{"formula": "Ti monomer at an A step (square microfacet) on Rh(111)", "xc": "GGA-PBEsol", "energy at the step's foot relative to the terrace [eV]": -0.896}
{"formula": "one Ni adatom at the triangular-microfaceted B step of the Cu(111) surface", "xc": "GGA-PBEsol", "energy at the step's foot relative to the terrace [eV]": -0.895}
{"formula": "a single In adatom at a B step (with a triangular microfacet) of Ir(111)", "xc": "GGA-PBEsol", "energy at the step's foot relative to the terrace [eV]": -0.866}
{"formula": "Rh monomer at a close-packed step on Au(100)", "xc": "r2SCAN+rVV10", "remark": "the adatom is metastable, as it's lower once it enters or rearranges the surface; functionals disagree on its spin", "energy at the step's foot relative to the terrace [eV]": -0.245}
{"formula": "Ti monomer at an A step (square microfacet) on Os(0001)", "xc": "RPBE", "energy at the step's foot relative to the terrace [eV]": -1.115}
{"formula": "Nb monomer at an A step (square microfacet) on Pd(111)", "xc": "RPBE", "remark": "the adatom is metastable, as it's lower once it enters or rearranges the surface; the program warned about an electronic state; the slab's magnetism may be an artefact", "energy at the step's foot relative to the terrace [eV]": -1.331}
{"formula": "Mn monomer at an A step (square microfacet) on Ag(111)", "xc": "RPBE", "remark": "the adatom is metastable, as it's lower once it enters or rearranges the surface", "energy at the step's foot relative to the terrace [eV]": -0.530}